Calculated properties

GGA-PBEsol gives Sc3RbCu2O6 (space group C2/m) (remark: doubtful: it relaxed to a cell whose proportions differ from the given one's by over 8%) a calculated band-gap energy of 2.37 eV. In experiments on MgSiO3 (enstatite, Pbca) at ambient pressure, the band gap is 8.8 eV (300 K, normal-incidence specular reflectance). HSE gives high-pressure clinoenstatite (magnesium metasilicate) (at 8 GPa) a calculated band-gap energy of 6.95 eV. optB88-vdW gives ZnHfN2 (space group P3m1) (+1.5% uniaxial strain along [0001]) a calculated band-gap energy of 2.22 eV. HSE gives WCo3Al2 (space group P4/mmm) (-1.5% biaxial strain in the (001) plane) a calculated band-gap energy of 0.00 eV.